First-principles data

HSEsol run on LaCuO₃ in R3̄c finished: formation energy from the elements = -2.1 eV atom⁻¹
r²SCAN+rVV10 run on SrGa₂S₄ in Cccm finished: formation energy from the elements = -1.4 eV atom⁻¹